With hybrid DFT (HSE06), we obtain for a neutral barium vacancy defect in Ba2Pd6SiAs (#166) (30-site supercell) a density of states within about 0.4 eV of the Fermi level of 0.246 states/eV per atom.